First-principles data

Calculations on CoFe$_{6}$Si [R3m] (double counting: fixed, bands: r2scan, kelvin: 600) with r2SCAN+DMFT at 600 K with a fixed double counting, paramagnetic yield a PM-state E$_{gap}$ (DMFT) of 0.0 eV, a maximum persistent local magnetic moment along one axis in the paramagnetic state (DMFT) of 2.26 μ_B and a largest instantaneous local magnetic moment along one axis from DMFT of 2.57 μ_B.

Calculations on RhCa$_{2}$O$_{4}$ [Cmce] with r2SCAN yield a cell volume per atom of 12.4 Å³ per atom.